Simulation summary

formula, symmetry, case, theory, remark, result
gas-phase dissociative ionization e⁻ + AlMe2(SMe) → AlMe(SMe) + CH3⁺ + 2 e⁻, -, -, PBE0-D3(BJ)//ωB97X-D3(BJ), not checked against measurements, thermochemical threshold at 0 K 13.33 eV
cyclo[CH2CH2CH2CHCH]* on Ru(10-11), -, -, rev-vdW-DF2, -, "change in zero-point energy upon adsorption -0.05 eV; net adsorbate charge (Bader partitioning of the electron density) -0.32 e; adsorbate-induced work function change, one adsorbate per 0.93 nm² -0.79 eV; largest harmonic frequency of the adsorbed species 3002 cm^-1"
amorphous SiO2 with 4.1 OH per 100 Å² of surface, -, "reaction O-H* + Hf(NMe2)4 → O-Hf(NMe2)3* + HNMe2 (Hf(NMe2)4 = tetrakis(dimethylamido)hafnium) at a full inhibitor layer of (3-aminopropyl)triethoxysilane (bound by APTES + H* → SiC7H18NO2* + C2H6O; 1.4 per nm²), less one molecule per cell,, 1.45 nm² cell, gas at 10 Pa", transition-state theory on rev-vdW-DF2//r²SCAN+rVV10, "not checked against measurements; from a constrained structure, not a true saddle; one patch of a glass that a learned potential made; the slab has a lower form; with estimated vibrations", "log10 of the net rate per site in s⁻¹ at 150 °C, for this reaction in the absence of competing ones 4.1; log10 of the net rate per site in s⁻¹ at 250 °C, for this reaction in the absence of competing ones 3.2; log10 of the net rate per site in s⁻¹ at 350 °C, for this reaction in the absence of competing ones 1.9"
B-O5Ta2, -, B substituting for Ta, r2SCAN meta-GGA, -, unpaired-spin count for q = +4 0.0; unpaired-spin count for q = +3 1; unpaired-spin count for q = +2 0.0; unpaired-spin count for q = +1 1; unpaired-spin count for q = 0 0.0; unpaired-spin count for q = -2 0.0
gaseous GaH2(OH), -, name: dihydrido(hydroxo)gallium, ωB97M-V//ωB97X-D3(BJ), -, H 1s component of the MO emptied upon vertical ionization 48 %; O 2p component of the MO emptied upon vertical ionization 35 %; Ga 4p component of the MO emptied upon vertical ionization 12 %; r_rms of the orbital vacated on vertical ionisation 1.8 Å
a-In–Ga–Zn–O with cation ratio In:Ga:Zn = 5:1:6, -, "O atom (bonded to 1 In, 1 Ga and 2 Zn; to 1 Ga and 2 Zn without the defect; 2.44 Å from the defect) at interstitial H (charge -1; as H on metal; nearest metals Ga at 1.6 Å, Ga at 2.4 Å, Zn at 2.4 Å, Zn at 2.9 Å and In at 3.2 Å)", LAK on r²SCAN geometries, such values missed their lab check; a learned potential made the glass; usually not the lowest form at this charge, ¹⁷O quadrupolar coupling constant C_Q -3.23 MHz
gas-phase reaction WCl5(OEt) → WCl5 + OEt, -, -, a collision-limit estimate on ωB97M-V//PBE0-D3(BJ), "not checked against measurements; unsure, as CCSD(T) disagrees; spin-orbit coupling is treated only roughly", upper bound on log10(k∞/s⁻¹) at 200 °C -7.3; upper bound on log10(k∞/s⁻¹) at 300 °C -2.6; upper bound on log10(k∞/s⁻¹) at 400 °C 0.8
HfSi2, "Cmcm, no. 63", "migration of a lattice Hf atom into a neighboring V_Hf site, 3.58 Å jump with fractional vector 0, -0.21, -0.5", r2SCAN meta-GGA, not checked against measurements; another atom leaves its site on the way, migration barrier 5.64 eV
otherwise H-saturated Si(110), -, "reaction SiH3* → SiH* + H2(g) (elimination from an adsorbed fragment; the group's H leaves with one of its own H atoms) at two bonded surface atoms (Ge-SiH3 and Ge-H), 1.25 nm² cell", transition-state theory on ωB97M-V//r²SCAN+rVV10, not checked against measurements, log10 k (k in s⁻¹) at 400 °C -2.8; log10 k (k in s⁻¹) at 600 °C 0.9; log10 k (k in s⁻¹) at 800 °C 3.3; log10 k (k in s⁻¹) at 1000 °C 4.9
single Li atom on a suspended 1T-PtSe2 monolayer containing a single Pt vacancy, -, "where it lands from above, in a periodic sheet of 47 atoms", r²SCAN+rVV10, -, highest occupied level relative to vacuum on the atom side -4.66 eV; lowest unoccupied eigenvalue aligned to the electrostatic vacuum potential on the atom's side -4.26 eV
Au2InZr2, "P4/mbm, no. 127", r2SCAN structure, r²SCAN + spin-orbit coupling, -, average carrier speed at the Fermi level 4.35 ×10⁵ m/s
gaseous methanesulfonic acid (MeSO3H), -, "O atom (bonded to H and S), isolated molecule", r²SCAN ΔSCF on r²SCAN+rVV10 geometries, -, "vacuum-referenced O 1s core-level binding energy calibrated against one experimental peak 540.30 eV; EB(O 1s) − EB(O 1s of O bonded to 2 H in gas-phase H2O) 0.40 eV; O 1s BE shift, initial-state part (reference: O bonded to 2 H in gas-phase H2O) 1.73 eV; O 1s final-state shift (screening part only) vs. O bonded to 2 H in H2O(g) -1.33 eV"
AlCo, "Pm-3m, no. 221", "Cl bound to the Al vacancy, Cl next to 8 Co and 1 Al", r2SCAN meta-GGA, "run without spin, though r2SCAN would give the crystal moments", minimum Cl-Co distance 2.20 Å; minimum Cl-Al distance 2.48 Å; off-center displacement of Cl from the vacancy at the nearest ideal Al site 0.49 Å
vacuum-separated ZrO2 (001) slab containing 6 cation planes and constructed from the non-centrosymmetric orthorhombic structure (space group Pca2_1), -, "polar axis c, with 1 × (O added as a peroxide) on each face per 27 Å² cell, faces named by its polarization as cut", PBEsol on r²SCAN+rVV10 geometries, "not checked against measurements; the film left that phase as it relaxed, and what it became depends on the search; rough, as the bare film leaves this phase", "E_ads per O bound as peroxide (vs. bare film + O2, negative if favorable) -0.263 eV"
bare monoclinic HfO2(001), -, "ordered monolayer of the amine C12H27N (R-NH2 → RNH2*, R = dodecyl), 2.53 molecules per nm², 2 per cell", rev-vdW-DF2, this kind of calculation missed its lab check; such changes were mostly too negative; includes a rearrangement of the surface, "ΔΦ (vacuum level shift, no band bending) -1.62 eV"
isolated slab of 6 cation layers cleaved from bulk Fm-3m fluorite CeO2 parallel to (100), -, bare, HSE06 on r²SCAN+rVV10 geometries, not checked against measurements; the k-mesh can miss a band edge, ionisation energy I (mean of top and bottom faces) 7.88 eV; EA (average of both surfaces) 4.73 eV; calculated VBM–CBM gap (counting any surface states) 3.1 eV
gaseous PtI, -, name: platinum monoiodide, CCSD(T)//ωB97X-D3(BJ), "not checked against measurements; includes a large, rough spin-orbit shift", ionisation energy (vertical) 8.65 eV; EA (adiabatic) 2.41 eV
gaseous Ge(NMe2)4, -, name: tetrakis(dimethylamino)germane, binary-encounter-Bethe (BEB) theory on Hartree-Fock orbitals with an ωB97M-V threshold, not checked against measurements, total ionization cross section at an incident electron energy of 50 eV 31.9 Å²; total ionization cross section at an incident electron energy of 70 eV 34.1 Å²; total ionization cross section at an incident electron energy of 100 eV 33.3 Å²; total ionization cross section at an incident electron energy of 200 eV 26.5 Å²; total ionization cross section at an incident electron energy of 500 eV 15.6 Å²; total ionization cross section at an incident electron energy of 1000 eV 9.42 Å²
MgO, Fm-3m, "interstitial B, charge +3, no free-carrier scattering, 1e20 defects/cm³", r²SCAN + T-matrix and Boltzmann transport, this method missed its lab check on dopants that give free carriers; the defect's scattering is probably a little low, κph at T = 200 K 51.0 W/(m·K); κph at T = 400 K 27.9 W/(m·K); κph at T = 600 K 19.2 W/(m·K)
gaseous RhH(C2H4)(acac)(OH), -, acac: acetylacetonate, ωB97X-D3(BJ), "a species has a lower, rearranged form", electric dipole magnitude 3.86 D
uncovered (111) face of CoSi2 with a terminal silicon–cobalt–silicon trilayer, -, "surface Co atom (bonded to 7 Si, and to Zn of the adsorbate; 0.6 Å below the adsorbate-free surface's top heavy atom; one of 2 alike) beside reacted ZnEt2 (split into C2H5Zn (on Co and Si) and C2H5 (on Si)), coverage 0.91 per nm²", PBEsol ΔSCF on r²SCAN+rVV10 geometries, "its lab check passed, but had no case like this; other products may be lower", Co 2p3/2 core-level shift with respect to the substrate line -0.27 eV
breakdown of CHCC(O)CCHCHC already adsorbed on iridium (111) into CCHCHCC(C)O* and CH*, -, -, harmonic transition-state theory on rev-vdW-DF2, this method missed its lab check on barriers, "lg(k_fwd/s⁻¹) at 200 °C 0.3; lg(k_fwd/s⁻¹) at 300 °C 2.5; lg(k_fwd/s⁻¹) at 400 °C 4.2; log10 of the reverse rate coefficient in s⁻¹ per surface site at 300 °C, for unit coverages of the reacting species -0.3"
free-standing (-111) slab of monoclinic (P21/c) HfO2 with 6 cation layers, -, "bare, doped with 1 Si for Hf per 44 Å² cell, dopants in the second cation layer", r²SCAN+rVV10, not checked against measurements; the k-mesh can miss a band edge, ionization energy (IE) on the side nearer the dopant atoms 6.75 eV; ionisation energy of the far face 6.85 eV; χ (dopant-side surface) 2.51 eV; surface electron affinity on the side of the slab furthest from the dopant atoms 2.60 eV; calculated VBM–CBM gap (counting any surface states) 4.2 eV
second intermediate in the aqueous cleavage of the In-O bond of In(OH)2(H2O)-OIn(OH)2(H2O) (a cluster model of In2O3) by H2O2 (keeping its O-O bond), -, "3 further explicit waters, etchant at 1 mol/L, a path on which the metal first binds the new group; at this point: with the bond whole and a new group other than water on the metal", B3LYP-D4/C-PCM, -, In–O distance to the leaving group 2.192 Å
NiAl, Pm-3m, "Na migration by the vacancy mechanism, on Ni's site, paired with a vacancy of Ni, rich limits set by the pure elements or spontaneous vacancies, ignoring other compounds", RPBE on r²SCAN geometries, the same calculation in r2SCAN missed its lab check; an upper bound; diffusion in real samples may be far faster, "activation energy of diffusion with equilibrium vacancies, Ni-rich 3.41 eV; activation energy of diffusion with equilibrium vacancies, Al-rich 2.37 eV"
gas-phase dissociative electron attachment e⁻ + LaMe3 → LaMe2⁻ + CH3, -, -, CCSD(T)//ωB97X-D3(BJ), not checked against measurements, thermochemical threshold at 0 K 1.69 eV
decomposition of adsorbed N2H4 to adsorbed NH2NH and adsorbed H on the nitrogen-terminated (10-11) face of ε-TaN, -, -, rev-vdW-DF2, not checked against measurements, reaction energy at infinite separation of the adsorbed species -1.47 eV
polar Pca2₁ ZrO2 with cation-site fractions of 3.12% Gd and 3.12% Nb, -, "stress-free, one quasi-random Zr30GdNbO64 cell, uniform polarization reversal with the polar and spacer layers swapping roles", r2SCAN meta-GGA, not checked against measurements, energy difference between the reversed and initial states at fixed dopant positions 0.4 meV per formula unit; Psp (half the switching charge along c) 51.1 μC/cm2
organosilicate glass (SiCOH) with 25% of its bridges as Si-CH2-Si (Si32C16O48H32 model), -, "one NH3 molecule, at one cell's bottleneck, in a ring of 8 Si, 3 C and 5 O atoms, centred 2.3 Å from the nearest atom of the undisturbed glass, closest contact H to H 1.88 Å, at the transition state", r²SCAN+rVV10, the glass is a bond-switching model, highest harmonic frequency of the guest (host atoms fixed) 3650 cm^-1; 2nd highest harmonic frequency of the guest (host atoms fixed) 3590 cm^-1; 3rd highest harmonic frequency of the guest (host atoms fixed) 3470 cm^-1; harmonic vibrational frequency of the guest's 4th highest mode with the glass atoms frozen 1650 cm^-1; harmonic vibrational frequency of the guest's 5th highest mode with the glass atoms frozen 1620 cm^-1; harmonic vibrational frequency of the guest's 6th highest mode with the glass atoms frozen 1010 cm^-1
gaseous SCl2, -, name: sulfur dichloride, B2GP-PLYP-D3(BJ)//ωB97X-D3(BJ), -, adiabatic ionisation energy 9.38 eV; EA (adiabatic) 2.10 eV
solid Nb(acac)(OMe)3Cl, -, "molecular crystal, space group Pbca, 8 formula units per primitive cell", rev-vdW-DF2, -, mean Nb–Cl bond distance 2.478 Å; mean Nb–O bond distance 1.975 Å; minimum intermolecular O–H distance 2.29 Å; minimum intermolecular Cl–H distance 2.73 Å; minimum intermolecular C–H distance 2.70 Å; minimum intermolecular Nb–C distance 4.32 Å
interstitial O in amorphous In-Ga-Zn oxide (In:Ga:Zn = 1:2:1), -, "at a site where it rests at charge 0 as a peroxide ion, with O bonded to Zn at 2.04 Å, Zn at 2.04 Å, Zn at 2.05 Å, and O bonded to Ga at 2.01 Å, In at 2.20 Å, Fermi level at the conduction band minimum, against ½O2", DD-PBE0, "a learned potential made the glass; not checked against measurements, and a related check on crystals missed; a single hole may be bound too weakly; one site in one model", formation energy at charge -1 -0.35 eV